4-atom W nanocluster on a single-layer 1T-HfS2 nanosheet, unreacted adsorbed state / HSE06+D3(BJ)//r2SCAN+rVV10 (remark: the same calculation in r2SCAN+rVV10 missed its lab check; rests on an intact structure that is metastable against reacting with the surface; the program warned about an electronic state; the flat form isn't level) / energy of the heaped or upright form less the flat-lying form -0.36 eV